Calculated properties

[DFT-r2SCAN] Cs2AgRhCl6 (Fm-3m, cubic): lowest q = 0 optical phonon frequency ν_opt (minus sign if imaginary) = 56.14 cm^-1, direction-averaged lattice contribution to the thermal conductivity at room temperature = 0.751 W/m-K, lattice thermal conductivity (κxx + κyy + κzz)/3 at room temperature with one isotope per element = 0.757 W/m-K